Task: estimate the LDA result for a neutral Ge vacancy in Mg2TiGeO6 (R3) (40-atom cell).
Answer: total spin magnetic moment of the cell 4 Bohr magnetons and largest local magnetic moment (spin contribution) 0.456 Bohr magnetons

Task: estimate the PBEsol result for V_Ge× (next to 4 Ge) in GeSi₂ (P3m1, No. 156) (36-atom cell) (remark: doubtful).
Answer: total spin magnetic moment of the cell 0.271 Bohr magnetons and largest local magnetic moment (spin contribution) 0.046 Bohr magnetons

Task: estimate the AM05 result for Ti_Y in LaO₃Y (P3m1, No. 156) (under -1.2% of biaxial strain in the (0001) plane, 16.7% Ti).
Answer: total spin magnetic moment of the cell 1 Bohr magnetons and largest local magnetic moment (spin contribution) 0.459 Bohr magnetons

Task: estimate the revPBE+D3 result for Zn_Ga (site 1 of 2) in ordered Ga₀.₅Al₀.₅N (Cm, No. 8) (1 in 8) (remark: doubtful: the moment doesn't fit the electron count, so bands are partly filled on this k-mesh).
Answer: total spin magnetic moment of the cell 0.653 Bohr magnetons and largest local magnetic moment (spin contribution) 0.145 Bohr magnetons

Q: What does PBE+D3(BJ) give for a neutral N vacancy in a sheet of InB2N3 (24-atom cell)?
A: The total spin magnetic moment of the cell is 1 Bohr magnetons and the largest local magnetic moment (spin contribution) is 0.732 Bohr magnetons.

Q: What does HSEsol give for P_Te (next to 3 W) in ordered W₀.₅Mo₀.₅Te₂ (P-6m2, No. 187) (1 in 16) (remark: doubtful)?
A: The total spin magnetic moment of the cell is 0.500 Bohr magnetons and the largest local magnetic moment (spin contribution) is 0.108 Bohr magnetons.

Q: What does PBEsol give for Mg_Al in layered hexagonal AlN (1 in 16) (remark: doubtful)?
A: The total spin magnetic moment of the cell is 0.118 Bohr magnetons and the largest local magnetic moment (spin contribution) is 0.008 Bohr magnetons.

Task: estimate the PBEsol result for N substituting for O in ZrOS (P213) (12.5% N).
Answer: total spin magnetic moment of the cell 0.928 Bohr magnetons and largest local magnetic moment (spin contribution) 0.298 Bohr magnetons

Q: What does r2SCAN give for In_Sn in Si₁₁Sn (P-4m2, No. 115) (1 in 4) (remark: doubtful)?
A: The total spin magnetic moment of the cell is 0.336 Bohr magnetons and the largest local magnetic moment (spin contribution) is 0.033 Bohr magnetons.

Task: estimate the r2SCAN result for Ti_Sc in O₂SSc₂ (P6₃/mmc, No. 194) (25% Ti).
Answer: total spin magnetic moment of the cell 1 Bohr magnetons and largest local magnetic moment (spin contribution) 0.694 Bohr magnetons

Q: What does PBE give for a neutral H interstitial in RuAl2 (I4/mmm) (27-atom cell) (remark: doubtful)?
A: The total spin magnetic moment of the cell is 0.103 Bohr magnetons and the largest local magnetic moment (spin contribution) is 0.014 Bohr magnetons.

Task: estimate the PBEsol+U result for Al substituting for Ni in NiO (R-3m) (1 in 14) (remark: doubtful: the moment doesn't fit the electron count, so bands are partly filled on this k-mesh).
Answer: total spin magnetic moment of the cell 1.48 Bohr magnetons and largest local magnetic moment (spin contribution) 1.612 Bohr magnetons

Q: What does PBEsol give for N substituting for O (site 3 of 3) in SiO2 (Ima2) (6.25% N)?
A: The total spin magnetic moment of the cell is 1 Bohr magnetons and the largest local magnetic moment (spin contribution) is 0.526 Bohr magnetons.

Task: estimate the PBEsol result for Ga_Ge (site 1 of 2) in GeN₄Si₂ (Pm, No. 6) (1 in 4) (remark: doubtful: the moment doesn't fit the electron count, so bands are partly filled on this k-mesh).
Answer: total spin magnetic moment of the cell 0.746 Bohr magnetons and largest local magnetic moment (spin contribution) 0.133 Bohr magnetons

Q: What does PBEsol give for Hg substituting for Al in MgInAlO4 (R3m) (1 in 4) (remark: doubtful)?
A: The total spin magnetic moment of the cell is 0.124 Bohr magnetons and the largest local magnetic moment (spin contribution) is 0.027 Bohr magnetons.

Q: What does rVV10 give for Ta_Zr (6-fold site) in SSe₂TeZr₂ (P3m1, No. 156) (1 in 8) (remark: doubtful: the moment doesn't fit the electron count, so bands are partly filled on this k-mesh)?
A: The total spin magnetic moment of the cell is 0.775 Bohr magnetons and the largest local magnetic moment (spin contribution) is 0.182 Bohr magnetons.

Q: What does PBEsol give for Ge substituting for Al (site 1 of 2) in rhombohedral Al4C3 (R-3m) (1 in 16) (remark: doubtful)?
A: The total spin magnetic moment of the cell is 0.121 Bohr magnetons and the largest local magnetic moment (spin contribution) is 0.003 Bohr magnetons.

Task: estimate the PBE result for V_P× in cristobalite-type BO₄P (I-4, No. 82) (30-atom cell).
Answer: total spin magnetic moment of the cell 1 Bohr magnetons and largest local magnetic moment (spin contribution) 0.145 Bohr magnetons

Q: What does optB88-vdW give for Se_Cl in Cl₄Li₂Zn (I4₁/amd, No. 141) (1 in 16) (remark: doubtful)?
A: The total spin magnetic moment of the cell is 1 Bohr magnetons and the largest local magnetic moment (spin contribution) is 0.760 Bohr magnetons.

Task: estimate the PBE result for V_Mg× in MgO₆Ta₂ (Pmn2₁, No. 31) (36-atom cell).
Answer: total spin magnetic moment of the cell 2 Bohr magnetons and largest local magnetic moment (spin contribution) 0.251 Bohr magnetons

Task: estimate the PBEsol result for V_Si× (site 1 of 2) in ordered Ge₀.₂₅Si₀.₇₅O₂ (Cmmm, No. 65) (24-atom cell) (remark: doubtful: the moment doesn't fit the electron count, so bands are partly filled on this k-mesh).
Answer: total spin magnetic moment of the cell 3.65 Bohr magnetons and largest local magnetic moment (spin contribution) 0.422 Bohr magnetons

Q: What does r2SCAN give for Bi substituting for Si (site 5 of 5) in HfSi5N8 (Pm) (1 in 15)?
A: The total spin magnetic moment of the cell is 1 Bohr magnetons and the largest local magnetic moment (spin contribution) is 0.198 Bohr magnetons.

Q: What does PW91 give for Mg_Al in AlLiS₂ (R3m, No. 160) (1 in 7) (remark: doubtful: the moment doesn't fit the electron count, so bands are partly filled on this k-mesh)?
A: The total spin magnetic moment of the cell is 0.590 Bohr magnetons and the largest local magnetic moment (spin contribution) is 0.109 Bohr magnetons.

Task: estimate the HSEsol result for As_Te in antifluorite Li₂Te (25% As) (remark: doubtful).
Answer: total spin magnetic moment of the cell 0.250 Bohr magnetons and largest local magnetic moment (spin contribution) 0.100 Bohr magnetons

Q: What does PBEsol give for Al_As× in ordered AlP₀.₅As₀.₅ (P-4m2, No. 115) (32-atom cell) (remark: doubtful: the moment doesn't fit the electron count, so bands are partly filled on this k-mesh)?
A: The total spin magnetic moment of the cell is 1.663 Bohr magnetons and the largest local magnetic moment (spin contribution) is 0.167 Bohr magnetons.

Task: estimate the PBE result for Hg substituting for Al in ScAlN2 (R-3m) (1 in 8) (remark: doubtful).
Answer: total spin magnetic moment of the cell 0.373 Bohr magnetons and largest local magnetic moment (spin contribution) 0.051 Bohr magnetons

Q: What does r2SCAN give for In_Zn in ordered Mg₀.₆Zn₀.₄O (I4/mmm, No. 139) (25% In) (remark: doubtful)?
A: The total spin magnetic moment of the cell is 0.280 Bohr magnetons and the largest local magnetic moment (spin contribution) is 0.039 Bohr magnetons.

Task: estimate the LDA result for Sb_Te (next to 3 Cd and 1 Mn) in Cd₃MnTe₄ (Pmm2, No. 25) (1 in 16).
Answer: total spin magnetic moment of the cell 0.991 Bohr magnetons and largest local magnetic moment (spin contribution) 4.624 Bohr magnetons

Q: What does PBEsol give for In_P× (site 3 of 3) in AlIn₅P₆ (P-4m2, No. 115) (24-atom cell) (remark: doubtful)?
A: The total spin magnetic moment of the cell is 0.223 Bohr magnetons and the largest local magnetic moment (spin contribution) is 0.037 Bohr magnetons.

Q: What does PBE give for V_Zn× (site 3 of 3) in ordered Mg₀.₃₇₅Zn₀.₆₂₅O (Amm2, No. 38) (32-atom cell)?
A: The total spin magnetic moment of the cell is 2 Bohr magnetons and the largest local magnetic moment (spin contribution) is 0.364 Bohr magnetons.

Q: What does PBE give for Si substituting for Sb in In4PAs2Sb (R3m) (1 in 4) (remark: doubtful: the moment doesn't fit the electron count, so bands are partly filled on this k-mesh)?
A: The total spin magnetic moment of the cell is 0.630 Bohr magnetons and the largest local magnetic moment (spin contribution) is 0.053 Bohr magnetons.

Task: estimate the r2SCAN result for Ti substituting for Sc in LiScCoH5 (P4/nmm) (1 in 4) (remark: doubtful).
Answer: total spin magnetic moment of the cell 1 Bohr magnetons